formula & space group & system & functional & remark & highest zone-center phonon frequency [cm⁻¹] \\
\hline
Zr2ZnN & Cmcm & - & r2SCAN meta-GGA & without LO-TO splitting & 537 \\
Cu2InGaO4 & C2/m & - & r2SCAN meta-GGA & without LO-TO splitting & 699 \\
MgZn2Te3 & Pmn21 & - & r2SCAN meta-GGA & without LO-TO splitting & 275 \\
InAl$_3$P$_3$As & Amm2, no. 38 & pressure: 1 GPa & DFT (PBEsol) & without LO-TO splitting & 421 \\
RhPt$_2$Al$_2$ & P$\bar{3}$m1, no. 164 & - & DFT (PBEsol) & without LO-TO splitting & 351 \\
Ni$_2$GeO$_4$ & Fd$\bar{3}$m, no. 227 & pressure: 8 GPa & HSE06 hybrid DFT & without LO-TO splitting & 807 \\
NiCuAg$_3$ & Cm, no. 8 & - & EAM (force field) & without LO-TO splitting & 188 \\
Ti$_3$Ir & Cmcm, no. 63 & - & DFT (PBEsol) & without LO-TO splitting & 319 \\
TaRu5 & Cmmm & on the lattice of TaNi5 & r2SCAN meta-GGA & without LO-TO splitting & 346 \\
Mn$_6$N & P$\bar{3}$1m, no. 162 & -0.8% (0001) biaxial strain & r2SCAN meta-GGA & without LO-TO splitting & 674 \\
MnHfO$_3$ & R$\bar{3}$, no. 148 & - & r2SCAN meta-GGA & without LO-TO splitting & 651 \\
Sn$_5$Ge$_4$C$_3$ & P3m1, no. 156 & - & PET-OMAD-S (machine-learned potential) & without LO-TO splitting & 650 \\
V2CuS4 & Imm2 & at 10 GPa & r2SCAN meta-GGA & without LO-TO splitting & 483 \\
Pt$_2$AuHg$_3$ & P4/mmm, no. 123 & pressure: 3 GPa & CHGNet 0.3.0 (machine-learned potential) & without LO-TO splitting & 135 \\
Zr$_3$VC$_2$N$_2$ & P$\bar{6}$m2, no. 187 & - & PET-OMAD-S (machine-learned potential) & without LO-TO splitting & 630 \\
B2 NiAl & - & applied [001]–[110] shear of +2.25% & optB88-vdW & without LO-TO splitting & 296 \\
SrPt$_2$Hg$_3$ & P6/mmm, no. 191 & applied [0001]–[11$\bar{2}$0] shear of +3.38% & DFT (PBEsol) & without LO-TO splitting & 177 \\
Mg2Zr3O8 & C2/m & - & DFT (PBEsol) & without LO-TO splitting & 656 \\
BiN2F5 & Immm & +2.4% shear strain between [010] and [100] & DFT-LDA & doubtful: it relaxed to a cell whose proportions differ from the given one's by over 8%; without LO-TO splitting & 2304 \\
Hf$_2$MoPd & P4/mmm, no. 123 & - & HSE06 hybrid DFT & without LO-TO splitting & 211 \\
Pt$_6$SnPb$_5$ & R32, no. 155 & -2.25% (0001) biaxial strain & DFT (PBEsol) & without LO-TO splitting & 176 \\
Pb$_4$SnS$_4$Se & R$\bar{3}$m, no. 166 & (0001)-plane biaxial strain: +2%, cell clamped out of plane & GAM & without LO-TO splitting & 205 \\
Ba$_2$CuO$_3$ & Immm, no. 71 & uniaxial [001] strain of +0.5% & r2SCAN meta-GGA & without LO-TO splitting & 456 \\
KSbS$_2$ & P$\bar{3}$m1, no. 164 & - & DFT (PBEsol) & without LO-TO splitting & 254 \\